Simulation summary

Compound & Space group & System & Functional & Remark & Result \\
\hline
TaSi7C8 & R3m & N substituting for C (site 7 of 8), 3.12% N & r2SCAN+SOC & - & average DOS within approximately ±0.4 eV of the Fermi level 0.105 states/eV per atom \\
HfPt2Se3Te3 & Cm & S substituting for Te (site 3 of 3), 1 in 12 & HSE06+D3(BJ) & doubtful: the cells may differ in a second way, such as a distortion that only some of them made, so their differences needn't come from the stated change & calculated occupied-unoccupied gap 0.142 eV; calculated width of the largest electronic gap close to E$_{F}$ 0.533 eV \\
IrPdGe2 & Pmn21 & (100) surface, 3.6 Å film & r2SCAN+SOC & - & calculated energy gap 0.00 eV \\
Ta$_{2}$Mo intermetallic & P-3m1 & - & PBEsol & - & formation energy -0.11 eV atom⁻¹ \\